Q: What does HISS give for the (110) facet of Ti₂MoAu (No. 225) (6.7 Å thick layer)?
A: The density of states within about 0.2 eV of the Fermi level is 0.636 states/eV per atom.

Q: What does MS1 give for Ag3Cu (P4/mmm)?
A: The density of states within about 0.2 eV of the Fermi level is 0.275 states/eV per atom and the mean Fermi velocity is 10.23 10⁵ m/s.

Q: What does HSE06 hybrid DFT give for the (101̄0) facet of NbCo₂ (No. 194) (12.2 Å thick layer)?
A: The density of states within about 0.2 eV of the Fermi level is 0.355 states/eV per atom, the spin polarisation near the Fermi level is 26.75 % and the largest spin moment on one atom is 2.135 μB.

Task: estimate the DFT (PBEsol) result for the (110) surface of MgHfZrPd (P4mm) (13.8 Å film).
Answer: density of states within about 0.2 eV of the Fermi level 0.801 states/eV per atom

Q: What does DFT (PBEsol) give for Nb₄VMn₅ (No. 123)?
A: The density of states within about 0.2 eV of the Fermi level is 0.357 states/eV per atom, the shear modulus (Hill average) is 96.07 GPa, the Young's modulus (Hill average) is 254.5 GPa, the elastic constant C11 is 460.6 GPa, the elastic constant C12 is 127.0 GPa and the elastic constant C13 is 135.6 GPa.

Q: What does SOGGA give for Mo3MnGa2C2 (P3m1)?
A: The density of states within about 0.2 eV of the Fermi level is 0.519 states/eV per atom, the spin polarisation near the Fermi level is -31.37 % and the largest spin moment on one atom is 2.043 μB.

Q: What does r2SCAN meta-GGA give for the (100) surface of SrPt2CuGa (I-4m2) (4.2 Å film)?
A: The density of states within about 0.2 eV of the Fermi level is 0.407 states/eV per atom.

Task: estimate the r2SCAN meta-GGA result for the (101̄0) facet of Rh₅Co (No. 164) (6.9 Å thick layer) (remark: doubtful).
Answer: density of states within about 0.2 eV of the Fermi level 1.348 states/eV per atom, spin polarisation near the Fermi level -8.59 % and largest spin moment on one atom 2.199 μB

Task: estimate the r2SCAN meta-GGA result for the (010) surface of YScFe2CGe2 (Cm) (3.9 Å film).
Answer: density of states within about 0.2 eV of the Fermi level 0.596 states/eV per atom

Task: estimate the r2SCAN meta-GGA result for the (110) facet of TaCu₂Al (No. 99) (6.0 Å thick layer).
Answer: density of states within about 0.2 eV of the Fermi level 0.590 states/eV per atom

Q: What does DFT (PBEsol) give for the (110) facet of CaAuZn₃ (No. 63) (15.3 Å thick layer)?
A: The density of states within about 0.2 eV of the Fermi level is 0.473 states/eV per atom.

Q: What does DFT (PBEsol) give for a slab cut parallel to the (110) plane of ScZrPtPd (~9 Å thick, outermost Pd replaced by Ni)?
A: The density of states within about 0.2 eV of the Fermi level is 0.828 states/eV per atom.

Task: estimate the DFT (PBEsol) result for the (010) facet of Cu₂SbTe₃ (No. 9) (7.3 Å thick layer).
Answer: density of states within about 0.2 eV of the Fermi level 0.651 states/eV per atom

Task: estimate the DFT (PBEsol) result for the (100) surface of SrAg2Zn2 (P4/nmm) (8.9 Å film) (remark: doubtful).
Answer: density of states within about 0.2 eV of the Fermi level 0.465 states/eV per atom

Q: What does r2SCAN+rVV10 give for the (110) facet of Sc₄ZrNi₅ (No. 123) (4.4 Å thick layer)?
A: The density of states within about 0.2 eV of the Fermi level is 0.838 states/eV per atom.

Task: estimate the DFT (PBEsol) result for Co2NiAg (I4/mmm).
Answer: density of states within about 0.2 eV of the Fermi level 1.300 states/eV per atom, mean Fermi velocity 2.577 10⁵ m/s, spin polarisation near the Fermi level -76.61 %, shear modulus (Hill average) 69.72 GPa, Young's modulus (Hill average) 186.6 GPa and elastic constant C11 246.3 GPa

Q: What does DFT (PBEsol) give for a slab cut parallel to the (110) plane of Rh₄Pt₅ (approx. thickness: 12 Å, orientation: {100} (parent cubic basis), substitution: Ni for outermost Pt)?
A: The density of states within about 0.2 eV of the Fermi level is 1.817 states/eV per atom, the spin polarisation near the Fermi level is 0.28 % and the largest spin moment on one atom is 0.714 μB.

Q: What does DFT (PBEsol) give for the (112̄0) facet of Co₂PtNiCu₄ (No. 156) (3.8 Å thick layer)?
A: The density of states within about 0.2 eV of the Fermi level is 0.987 states/eV per atom, the spin polarisation near the Fermi level is -56.33 % and the largest spin moment on one atom is 1.935 μB.

Task: estimate the BEEF-vdW result for the (010) facet of CuNi₃Sn₂Sb (No. 8) (8.0 Å thick layer).
Answer: density of states within about 0.2 eV of the Fermi level 0.653 states/eV per atom

Q: What does r2SCAN+SOC give for the (110) facet of V₃PdCu (No. 107) (4.2 Å thick layer)?
A: The density of states within about 0.2 eV of the Fermi level is 1.000 states/eV per atom.

Q: What does r2SCAN meta-GGA give for the (100) facet of Nb₂NiGe₂ (No. 12) (12.8 Å thick layer)?
A: The density of states within about 0.2 eV of the Fermi level is 0.468 states/eV per atom.

Task: estimate the HSE12s result for the (0001) surface of Cu2Ni3Ge2 (R-3m) (12.3 Å film).
Answer: density of states within about 0.2 eV of the Fermi level 0.301 states/eV per atom

Q: What does mBEEF give for the (101̄0) facet of Hf₂AlB₆ (No. 191) (13.9 Å thick layer)?
A: The density of states within about 0.2 eV of the Fermi level is 0.282 states/eV per atom.

Q: What does r2SCAN+SOC give for the (0001) surface of VIr3 (P63/mmc) (8.6 Å film)?
A: The density of states within about 0.2 eV of the Fermi level is 0.819 states/eV per atom.